Q: What does LC-ωPBE-D3(BJ)/SMD//B3LYP-D4 give for Si(SiH₃)₃-Cl + H2O (aqueous Si-Cl cleavage assisted by H₃PO₄, cluster model of halogen-etched Si) (extra explicit waters: 3, etchant: 1 M, mechanism: associative) (remark: this method missed its lab check)?
A: The Gibbs free energy barrier at 25 °C (largest rise from the reactants or any preceding minimum) is 39.8 kJ/mol and the per-bond log10 TST rate (rate in s⁻¹) for 1 M etchant at T = 25 °C is 5.8.

Task: estimate the r²SCAN+rVV10 result for h-BN-like AlN with 16.7% Yb substitution on the cation sublattice, layers constrained to be planar (unstressed, disorder represented by a single Al₄₀Yb₈N₄₈ quasirandom cell).
Answer: volume per cation site 21.50 Å³ and unit-cell c/a ratio 1.278

Q: What does ωB97M-V//r²SCAN+rVV10 give for the reaction Al* + 3 F* + pyridine(g) → Al vacancy + AlF3(py)(g) (py = pyridine) at a top Al atom (originally bonded to 3 O and 3 F) on fluorinated α-phase Al₂O₃(0001) with 15.3 F per square nanometre (periodic surface cell, 1.37 nm² in area) (remark: not checked against measurements)?
A: The overall ΔE per removed atom is 2.74 eV.

Q: What does TASK on r²SCAN geometries give for Si3Ge (P-4m2) with As on 2.08% of the Ge sites (2.5×10²⁰ cm⁻³) (ordered alloy, periodic array of neutral dopants, at the undoped r2SCAN lattice, no spin-orbit coupling) (remark: the same calculation in HSE06 missed its lab check; the sampled k-points may miss some valleys)?
A: The E_F − E_VBM is 1.003 eV, the optical m* for n-type carriers is 0.448 m_0 and the ω_p (unscreened) is 0.880 eV.

Task: estimate the PBEsol (partly with r²SCAN force constants) + T-matrix result for Sb substituting for Al (Sb_{Al}) in Al1 N1 (defect charge of -2) (remark: not checked against measurements; the defect's scattering is probably a little low; a weak resonance can come from the cell's size; from a small supercell, whose images affect the defect strongly).
Answer: phonon frequency at the scattering resonance 2.2 THz

Q: What does LAK on r²SCAN geometries give for an In atom (bonded to 5 O; to 6 O without the defect; 3.87 Å from the defect) at interstitial H (charge -1; as H on metal; nearest metals Zn at 1.9 Å, In at 1.9 Å, In at 2.1 Å, In at 3.2 Å and In at 3.3 Å) in amorphous In-Ga-Zn oxide (In:Ga:Zn = 2:2:1) (remark: such values missed their lab check, which had only other elements; a learned potential made the glass; usually not the lowest form at this charge)?
A: The indium-115 quadrupolar coupling C_Q is -280 MHz.

Task: estimate the r²SCAN ΔSCF on r²SCAN+rVV10 geometries result for a C atom (in C5HF6O2; bonded to H and 2 C, and to Ga of the surface) of reacted hexafluoroacetylacetone (enol) (split into C5HF6O2 (on Ga and O) and H (on O)) on bare β-Ga2O3(010) (coverage 0.73 per nm²) (remark: its lab check passed, but had no case like this; the surface is metastable, as it has a lower form; other products may be lower).
Answer: C 1s BE (vs. E_vac of the adsorbate-free surface, one-point calibration to experiment) 290.44 eV

Task: estimate the r²SCAN+rVV10 result for Hf(NMe2)4 adsorbed on hydroxylated rutile SnO2(110), with 4.7 terminal OH and 4.7 bridging OH per nm² (coverage 0.78 per nm², reacted: HfC8H25N4 (with H from the surface, on O)) (remark: not checked against measurements; depends on the slab's thickness; other products may be lower).
Answer: adsorption energy with surface reaction, referenced to the gas-phase molecule (exothermic negative) -2.43 eV